{"compound": "Sr3Ca3SeTeS4", "space_group": "C2", "method": "GGA-PBEsol", "heat of formation [eV per atom]": -2.1}
{"compound": "LiH3NI", "space_group": "P21", "method": "MACE-MPA-0+D3(BJ) (machine-learned potential)", "heat of formation [eV per atom]": -0.9}